DFT results

Formula; Symmetry; System; Functional; Remark; Result
InGaZnO4 (amorphous, low density, 5.24 g/cm³); -; "In atom (bonded to 5 O; 3.44 Å from the defect) at an O vacancy (charge 0; the missing O was bonded to 3 In and 1 Zn; nearest metals In at 1.5 Å, In at 2.0 Å, Zn at 2.8 Å, In at 2.8 Å and In at 3.3 Å)"; LAK on r2SCAN geometries; "such values missed their lab check, which had only other elements; a learned potential made the glass; the sign means little, as η is near 1"; ¹¹⁵In quadrupole coupling C_Q (eQV_zz/h) 81 MHz
the gas-phase dissociation SiMe2Br2 → SiMe2Br + Br; -; -; r2SCAN-D4//ωB97X-D3(BJ); not checked against measurements; bond dissociation energy at 0 K 4.07 eV
hexagonal La2O3; P-3m1; N on O's site, charge -1, on the O site with 4 La at 2.37 to 2.45 Å; r2SCAN meta-GGA; such values missed their lab check, which had only other elements; "initial-state La 3d core-level binding-energy shift relative to the perfect crystal, averaged over 3 atoms 2.3 Å from the defect center -0.38 eV; initial-state chemical shift of the lanthanum 3d binding energy for one atom 2.4 Å from the centre of the defect, referenced to the perfect lattice -0.31 eV; initial-state chemical shift of the lanthanum 3d binding energy for one atom 3.6 Å from the centre of the defect, referenced to the perfect lattice 0.00 eV; initial-state chemical shift of the lanthanum 3d binding energy for one atom 4.6 Å from the centre of the defect, referenced to the perfect lattice -0.14 eV; initial-state chemical shift of the lanthanum 3d binding energy for one atom 4.7 Å from the centre of the defect, referenced to the perfect lattice -0.13 eV"
ScPtSi; Pnma; r2SCAN structure, axes b < a < c; r2SCAN + SOC + Boltzmann transport with a constant mean free path; not checked against measurements; "three-axis-averaged transverse orbital Δρ/ρ(0) at Bℓ = 100 T nm (ℓ the mean free path) 2.6 %; three-axis-averaged transverse orbital Δρ/ρ(0) at Bℓ = 1000 T nm (ℓ the mean free path) 69 %; orbital Δρ/ρ (B ∥ I, three-axis average, Bℓ = 100 T nm) 0.68 %; orbital Δρ/ρ (B ∥ I, three-axis average, Bℓ = 1000 T nm) 12 %"
one ruthenium atom adsorbed on the (0001) surface of ruthenium already carrying 3.9 carbon atoms per square nanometer; -; in-plane cell area 1.02 nm²; rev-vdW-DF2; the search may have missed a lower arrangement of the layer; "net QTAIM charge on the adsorbate 0.25 e; ΔWF on adsorption -0.65 eV; highest harmonic wavenumber of the adsorbate 245 cm-1"
In-Ga-Zn oxide (amorphous, 1:3:2 metal atomic ratio); -; "Zn atom (bonded to 3 O; to 5 O without the defect; 2.36 Å from the defect) at an O vacancy holding two H (charge +2; as one H on metal and a hydroxyl; the missing O was bonded to 1 Ga and 3 Zn; nearest metals Ga at 1.7 Å, Zn at 2.1 Å, Zn at 2.2 Å, Zn at 2.7 Å and Ga at 3.0 Å)"; HSE06 on r2SCAN geometries; "such values missed their lab check; a learned potential made the glass; includes a lasting rearrangement of the glass"; QCC C_Q for Zn-67 44.2 MHz
Si(100)-2×1:H, with a single H on every dimer atom; -; "reaction Si-H* + Hf(NMe2)4 → Si-Hf(NMe2)3* + HNMe2 (Hf(NMe2)4 = tetrakis(dimethylamido)hafnium) at a full inhibitor layer of butylphosphonic acid (bound by BuPO3H2 + H* → PC4H10O3* + H2; 5.1 per nm²), A = 1.18 nm² per cell"; r2SCAN+rVV10; "not checked against measurements; a surface atom is drawn up, over an unknown barrier; from a constrained structure, not a true saddle; its electronic state is in doubt; other bonds change too"; "ETS relative to the separated reactants 5.83 eV; activation barrier from the adsorbed state 6.57 eV"
AlClI2 on the mixed aluminum/scandium-terminated Al3Sc (111) surface; -; -; RPBE//rev-vdW-DF2; the same calculation in rev-vdW-DF2 missed its lab check on binding energies; "ΔG_ads (harmonic approximation, 200 °C, 10 Pa) 0.17 eV; ΔG_ads (harmonic approximation, 300 °C, 10 Pa) 0.43 eV; ΔG_ads (harmonic approximation, 400 °C, 10 Pa) 0.69 eV"
cyclo[C(CF3)CHC(CF3)OSiHO]_ads → cyclo[C(CF3)CHC(CF3)OSiO]_ads + H_ads at the rhodium (111) surface; -; -; harmonic transition-state theory on r2SCAN+rVV10//rev-vdW-DF2; "the same calculation in rev-vdW-DF2 missed its lab check on barriers; the slab's lower magnetic state isn't used"; "log10(k1/s⁻¹), forward step, T = 200 °C 9.8; log10(k1/s⁻¹), forward step, T = 300 °C 10.5; log10(k1/s⁻¹), forward step, T = 400 °C 11.0; log10(k_rev/s⁻¹) at 300 °C, per site at unit coverages 11.6"
dissociation of adsorbed CCCHCO into adsorbed CCHCC and O on Cu(111); -; -; r2SCAN+rVV10//rev-vdW-DF2; not checked against measurements; ΔE_rxn (species adsorbed separately) 0.86 eV
gaseous TaH(OiPr)2; -; name: hydridodiisopropoxotantalum; ωB97M-V//ωB97X-D3(BJ); "not checked against measurements; a ground state's spin is unsure"; ionization energy (adiabatic) 5.90 eV
two-atom system of uncharged Sc and I in free space; -; head-on impact, CM-frame energies, lowest electronic state obtained; scalar-relativistic ωB97M-V; not checked against measurements; "r_min at 1000 eV 0.611 Å; r_min at 3000 eV 0.4224 Å"